Computed values

MnCu2O5 (C2/m), neutral Mn-on-Cu antisite (4-fold site), 32-atom cell by PBEsol+DMFT → maximum long-time d-shell magnetic moment in the paramagnetic phase 2.931 Bohr magnetons, max. instantaneous d moment 3.130 Bohr magnetons
CoRhAs$_2$ (P2$_1$/m), (010) surface plane, 5.3 Å thick film by PBEsol+DMFT → maximum long-time d-shell magnetic moment in the paramagnetic phase 0.259 Bohr magnetons, max. instantaneous d moment 1.417 Bohr magnetons, quasiparticle mass enhancement 1.308
Hf$_4$Ti$_3$N$_7$ (R3m) by PBEsol+DMFT → maximum long-time d-shell magnetic moment in the paramagnetic phase 0.126 Bohr magnetons, max. instantaneous d moment 1.456 Bohr magnetons
Na$_2$MnSiO$_4$ (Pc), neutral O-site vacancy (V$_{\mathrm{O}}$) (site 2 of 4), supercell of 32 atoms by PBEsol+DMFT → maximum long-time d-shell magnetic moment in the paramagnetic phase 4.830 Bohr magnetons, max. instantaneous d moment 4.847 Bohr magnetons
hP12-WB$_2$ (P6$_3$/mmc), Pd incorporated on the W sublattice (Pd$_{\mathrm{W}}$), 6.25% Pd doping by PBEsol+DMFT → maximum long-time d-shell magnetic moment in the paramagnetic phase 0.018 Bohr magnetons, max. instantaneous d moment 0.885 Bohr magnetons
Ta2Ru3Co3 (Pmm2), Ga substituting for Co (site 1 of 2), 1 in 12 by PBEsol+DMFT → maximum long-time d-shell magnetic moment in the paramagnetic phase 0.317 Bohr magnetons, max. instantaneous d moment 1.522 Bohr magnetons
YNbN$_2$ (P6$_3$/mmc), Ta incorporated on the Nb sublattice (Ta$_{\mathrm{Nb}}$), 1 of 8 replaced by PBEsol+DMFT → maximum long-time d-shell magnetic moment in the paramagnetic phase 0.053 Bohr magnetons, max. instantaneous d moment 1.582 Bohr magnetons
MnSbSe$_2$Br (Pnma) by PBEsol+DMFT (remark: not the ground state) → maximum long-time d-shell magnetic moment in the paramagnetic phase 4.838 Bohr magnetons, max. instantaneous d moment 4.855 Bohr magnetons
palmierite-type Ba$_3$Nb$_2$O$_8$, Zr incorporated on the Ba sublattice (Zr$_{\mathrm{Ba}}$) (4-fold site), 1 of 6 replaced by PBEsol+DMFT → maximum long-time d-shell magnetic moment in the paramagnetic phase 0.673 Bohr magnetons, max. instantaneous d moment 1.598 Bohr magnetons
FeTi2O5 (Cmcm) by PBEsol+DMFT → maximum long-time d-shell magnetic moment in the paramagnetic phase 3.831 Bohr magnetons, max. instantaneous d moment 3.860 Bohr magnetons
H$_2$MnAsO$_5$ (C2/c), neutral O-site vacancy (V$_{\mathrm{O}}$) (next to 1 As and 1 Mn), supercell of 36 atoms by PBEsol+DMFT (remark: not the ground state) → maximum long-time d-shell magnetic moment in the paramagnetic phase 3.940 Bohr magnetons, max. instantaneous d moment 4.017 Bohr magnetons
Ti2Mo2S7Te (P3m1), In substituting for Ti (3-fold site), 1 in 8 by PBEsol+DMFT → maximum long-time d-shell magnetic moment in the paramagnetic phase 0.243 Bohr magnetons, max. instantaneous d moment 1.743 Bohr magnetons
RhSn (P63/mmc) by PBEsol+DMFT → maximum long-time d-shell magnetic moment in the paramagnetic phase 0.059 Bohr magnetons, max. instantaneous d moment 1.128 Bohr magnetons, quasiparticle mass enhancement 1.063
VS2N3Br2 (P-1) by PBEsol+DMFT → maximum long-time d-shell magnetic moment in the paramagnetic phase 0.068 Bohr magnetons, max. instantaneous d moment 1.608 Bohr magnetons
rock-salt NbC (Fm-3m) by PBEsol+DMFT → maximum long-time d-shell magnetic moment in the paramagnetic phase 0.088 Bohr magnetons, max. instantaneous d moment 1.654 Bohr magnetons
NaCaCrH$_6$ (F$\bar{4}$3m), Ni incorporated on the Cr sublattice (Ni$_{\mathrm{Cr}}$), 1 of 4 replaced by PBEsol+DMFT → maximum long-time d-shell magnetic moment in the paramagnetic phase 3.236 Bohr magnetons, max. instantaneous d moment 3.420 Bohr magnetons
Pd2Ni5 (R-3m) by PBEsol+DMFT → maximum long-time d-shell magnetic moment in the paramagnetic phase 0.474 Bohr magnetons, max. instantaneous d moment 1.054 Bohr magnetons
CuAuO2 (P63/mmc), (10-10) surface, 7.7 Å film by PBEsol+DMFT → maximum long-time d-shell magnetic moment in the paramagnetic phase 0.274 Bohr magnetons, max. instantaneous d moment 0.861 Bohr magnetons, quasiparticle mass enhancement 1.553
NiAl$_4$ (I4/mmm) by PBEsol+DMFT → maximum long-time d-shell magnetic moment in the paramagnetic phase 0.017 Bohr magnetons, max. instantaneous d moment 0.929 Bohr magnetons, quasiparticle mass enhancement 1.047
V$_4$O$_9$Br (Cm), near configuration by PBEsol+DMFT (remark: doubtful: the result may have an error that comes from the set-up or the analysis) → maximum long-time d-shell magnetic moment in the paramagnetic phase 0.896 Bohr magnetons, max. instantaneous d moment 1.696 Bohr magnetons
Mn$_4$GaAl$_5$ (C2/m), (100) surface plane, 5.9 Å thick film by PBEsol+DMFT → maximum long-time d-shell magnetic moment in the paramagnetic phase 3.578 Bohr magnetons, max. instantaneous d moment 3.698 Bohr magnetons
Ba$_2$VO$_4$ (I4/mmm), (001) surface plane, 13.3 Å thick film by PBEsol+DMFT → maximum long-time d-shell magnetic moment in the paramagnetic phase 0.978 Bohr magnetons, max. instantaneous d moment 1.556 Bohr magnetons
BaFe$_2$H$_6$, (10$\bar{1}$1)-cut slab, thickness t ≈ 9 Å (ordered-cell indices) by PBEsol+DMFT → maximum long-time d-shell magnetic moment in the paramagnetic phase 2.495 Bohr magnetons, max. instantaneous d moment 2.688 Bohr magnetons
Heusler-type Mn$_3$Si by PBEsol+DMFT (remark: doubtful: the result may owe much to the strain of another method's geometry) → maximum long-time d-shell magnetic moment in the paramagnetic phase 2.236 Bohr magnetons, max. instantaneous d moment 2.706 Bohr magnetons